| Crystal | Space group | Case | Method | Remark | Result |
|---|---|---|---|---|---|
| Janus PtSSe | P3m1 | - | LDA | doubtful | density of states within about 0.2 eV of the Fermi level 0.171 states/eV per atom |
| ZrSiC2 | R3m | +2.25% uniaxial strain along [0001] | r²SCAN | doubtful | static permittivity 18.8 |
| triclinic AlGaAs2 | #1 | - | r²SCAN0 | - | calculated band gap 2.68 eV |
| rhombohedral Al2O3 (alumina) | #148 | biaxially strained by -4.5% in the (0001) plane | PBEsol | doubtful | hole mass (harmonic mean over directions) 1.193 m_e |
| tetragonal TaP4 | #123 | - | PBEsol | - | energy of formation -0.28 eV per atom |
| B6Sb | R-3m | - | PBE | - | static permittivity 9.3 |
| tetragonal In5AlP6 | #115 | - | GFN1-xTB (tight binding) | - | lowest optical phonon at the zone centre (negative if imaginary) 43.18 cm⁻¹ |
| monoclinic AuSn2Sb2 | #15 | - | AM05 | - | density of states within about 0.2 eV of the Fermi level 0.410 states/eV per atom |